Simulation summary

[optB88-vdW//rev-vdW-DF2] step from cyclo[CCCH2CHCHCHCHCH]* and O* (initial state) to cyclo[CCCH2CHCCHCHCH]* and OH* (final state) on the Rh(100) facet (remark: not checked against measurements): reaction energy (each species adsorbed separately) = 0.04 eV
[r²SCAN+rVV10] surface-fluorinated rutile TiO2(110) (5.2 F_t and 5.2 F_br per nm²), surface Ti atom (bonded to 4 O and 2 F, and to O of the adsorbate; 1.5 Å below the adsorbate-free surface's top heavy atom) beside intact adsorbed MeOH, 0.87 nm⁻² coverage (remark: one of several forms of this termination; the surface is metastable, as it has a lower form): shortest bond length Ti-O = 1.79 Å, longest bond length Ti-O = 2.10 Å, bond length Ti-F = 1.96 Å, bond length Ti-O (to the adsorbate) = 2.18 Å
[optB86b-vdW on r²SCAN geometries] RuSi in Pm-3m, Nb on Ru's site, rich limits set by the pure elements or spontaneous vacancies, ignoring other compounds (remark: not checked against measurements; may not be converged with the cell's size): solution energy (Ru-rich, Nb from bulk Nb) = 0.69 eV, solution energy (Si-rich, Nb from bulk Nb) = 0.09 eV
[HSE06] Al2O3/4H-SiC(0001) stack, O atom (bonded to 4 Al at 1.87 to 2.20 Å; 4.7 Å from the defect's centre; 4.0 Å into the amorphous Al2O3 from the interface at the C face (000-1) of 4H-SiC) at an O vacancy (charge +2; 1.8 Å into the amorphous Al2O3 from the interface at the C face (000-1) of 4H-SiC) in a stack (remark: one small model of the interface; includes a wider rearrangement of the stack; atoms move off their sites): intrinsic-atomic-orbital (IAO) charge of O (ground state) = -0.85 e
[r²SCAN+rVV10] Ag/Cu(110) (single adatom, 3% biaxial compression): energy change on exchange with a surface atom = 0.268 eV
[PBEsol] layered hexagonal AlN co-doped with 8.33 cat% Ga and 8.33 cat% La, held flat, zero external stress, random alloy modelled by one Al40Ga4La4N48 SQS (remark: not checked against measurements): lattice constant a = 3.384 Å, lattice constant c = 4.342 Å
[transition-state theory with Eckart tunneling on ωB97M-V//ωB97X-D3(BJ)] gas-phase protolysis Pt(acac)2 + (CH3)3CNH2 → Pt((CH3)3CNH)(acac) + Hacac, Hacac: acetylacetone (enol), acac: acetylacetonate (remark: this method missed its lab check on rates): log10 of the rate constant in cm³ molecule⁻¹ s⁻¹ (100 °C, high-pressure limit) = -28.9, log10 of the rate constant in cm³ molecule⁻¹ s⁻¹ (200 °C, high-pressure limit) = -24.9, log10 of the rate constant in cm³ molecule⁻¹ s⁻¹ (300 °C, high-pressure limit) = -23.1, log10 of the rate constant in cm³ molecule⁻¹ s⁻¹ (400 °C, high-pressure limit) = -21.9
[r2SCAN] amorphous oxide of Ga and Zn in the atomic ratio 2:1, Zn atom (bonded to 4 O; 3.89 Å from the defect) at an O vacancy holding one H (charge -1; as H on metal; the missing O was bonded to 2 Ga and 1 Zn; nearest metals Ga at 1.6 Å, Zn at 1.8 Å, Ga at 3.1 Å, Zn at 3.4 Å and Ga at 3.5 Å) (remark: not checked against measurements; a learned potential made the glass; metals trap two of the electrons; without the cell's charged background, about 0.2 eV higher per unit of positive charge; with the core hole its sign may differ): initial-state Zn 1s binding-energy shift (relative to its element's mean in the defect-free film) = -0.51 eV, initial-state Zn 1s binding-energy shift (relative to the same atom without the defect) = -0.13 eV
[r²SCAN+rVV10 with PBEsol's Born charges and ε∞] Ruddlesden-Popper Sr5Ti4O13 with 2 K for Sr and 2 Ta for Ti in 2 formula units, lowest arrangement found, stress-free, space group C2, the ideal Ruddlesden-Popper cell's axes a ≤ b, single domain at 0 K and fixed strain (remark: this method missed its lab check; the cell is polar, so this may be a frozen ferroelectric's response): permittivity between fields of ±1 MV/cm (along b) = 118, polarization induced by 1 MV/cm (along b) = 10.34 μC/cm², energy density stored at 1 MV/cm (along b) = 4.21 J/cm³
[r2SCAN] amorphous In-Ga oxide (In:Ga = 1:1), O atom (bonded to 2 In and 1 Ga; 2.89 Å from the defect) at an O vacancy (charge +2; the missing O was bonded to 1 In and 2 Ga; nearest metals Ga at 1.8 Å, In at 1.9 Å, Ga at 2.9 Å, Ga at 3.2 Å and In at 3.7 Å) (remark: such values missed their lab check; a learned potential made the glass): quadrupole coupling C_Q of ¹⁷O = 5.42 MHz, field-gradient asymmetry η = 0.31
[r2SCAN] amorphous In-Ga-Zn-O (In:Ga:Zn = 10:1:1), O atom (bonded to 4 In at 2.11 to 2.53 Å), sample 7, generated by quenching, no defect introduced (remark: such values missed their lab check; a learned potential made the glass): quadrupole coupling C_Q of ¹⁷O = -1.01 MHz, field-gradient asymmetry η = 0.84
[r²SCAN+rVV10] Si(100)-2×1 with both atoms of every dimer capped by a single H, reaction Si-H* + Sb(OEt)3 → Si-Sb(OEt)2* + EtOH (ligand exchange on a hydrogen-ended surface), 1.18 nm² simulation cell (remark: not checked against measurements): activation barrier (from the adsorbed state) = 0.91 eV, transition-state energy (relative to the separated reactants) = 0.32 eV, reverse barrier (from the adsorbed products) = 0.19 eV
[HSE06 ΔSCF] o-Hf0.5Zr0.5O2(100)/a-SiO2 heterostructure, O atom (bonded to 1 Si at 1.62 Å, 1 Hf at 2.07 Å and 1 Zr at 2.45 Å; 3.1 Å from the defect's centre; 0.1 Å into the orthorhombic Hf0.5Zr0.5O2 from the interface) at an O vacancy with added F (charge -1; 0.7 Å into the orthorhombic Hf0.5Zr0.5O2 from the interface) in a stack (remark: atoms' shifts narrowly missed their lab check; one small model of the interface; the alloy is an ordered stand-in): core-level O 1s binding-energy shift (relative to the mean line inside the orthorhombic Hf0.5Zr0.5O2 without the defect) = -0.05 eV
[ωB97M-V/C-PCM//B3LYP-D4] aqueous scission of the silicon–oxygen bond in Si(OH)2F-OSi(OH)3 (a molecular model for SiO2) by H3PO4 in the presence of H3O⁺, 3 additional explicit water molecules, 1 M preassociated etchant, associative pathway (remark: this method missed its lab check): Gibbs energy of the reactant complex relative to the separated reactants (25 °C) = 17.9 kJ/mol, Gibbs energy of the first transition state relative to the separated reactants (Si-O forms, 25 °C) = 58.7 kJ/mol, Gibbs energy of the second transition state relative to the separated reactants (H transfer, 25 °C) = 74.7 kJ/mol, Gibbs energy of the second intermediate relative to the separated reactants (adduct, 25 °C) = 61.6 kJ/mol, Gibbs energy of the third transition state relative to the separated reactants (Si-O breaks, 25 °C) = 62.7 kJ/mol
[transition-state theory on PBEsol with r²SCAN+rVV10's prefactor] lone Y ad-atom on Au(111) (remark: the same calculation in r2SCAN+rVV10 missed its lab check on barriers; the prefactor is assumed, and may be tenfold off): rate per path of exchange with a surface atom (25 °C) = 12000 s⁻¹, rate per path of exchange with a surface atom (100 °C) = 570000 s⁻¹, rate per path of exchange with a surface atom (250 °C) = 4.7e+07 s⁻¹, rate per path of exchange with a surface atom (400 °C) = 5.4e+08 s⁻¹
[r²SCAN+rVV10] HfO2 + 6.25 at.% Si + 6.25 at.% Ti (cation basis), orthorhombic Pbca, antipolar, zero external stress, random alloy modelled by one Hf28Si2Ti2O64 SQS: volume per cation site = 32.19 Å³